Compound & Space group & Functional & Calculated excess of the optical onset over the energy gap [eV] & Absorption threshold for vertical transitions at α = 10 μm⁻¹ [eV] & Coefficient of direct absorption for 589 nm light [per μm] & Ideal solar cell efficiency η (thickness L = 0.5 μm, direct absorption) [%] \\
\hline
Bi2TeSI2 & Pm, no. 6 & r2SCAN+rVV10 shifted to the HSE06 gap & 0.31 & 2.58 & 0.00 & 15.8 \\
LiY2FeO6 & R-3 & r2SCAN+U shifted to the HSE06 gap & 0.12 & 2.95 & 0.00 & 8.4 \\